compound & symmetry & system & method & result \\
\hline
Cs$_{5}$NpS$_{6}$ & C2/m & 237Np Mössbauer spectrum & r2SCAN+rVV10 & Np isomer shift relative to NpAl$_{2}$ -48 mm/s \\
Cu3Zn(OH)6Cl2 & P-3m1 & - & HSE06 & calculated band gap 3.81 eV \\
WRhIr & P2$_{1}$/m & - & r2SCAN & spectral reflectance R(λ) at 450 nm 62 %; spectral reflectance R(λ) at 550 nm 62 %; spectral reflectance R(λ) at 633 nm 59 %; spectral reflectance R(λ) at 650 nm 59 % \\
YSc$_{3}$Hf$_{2}$N$_{6}$ & C2/m & - & r2SCAN & spectral reflectance R(λ) at 450 nm 15 %; spectral reflectance R(λ) at 550 nm 1 %; spectral reflectance R(λ) at 633 nm 62 %; spectral reflectance R(λ) at 650 nm 70 % \\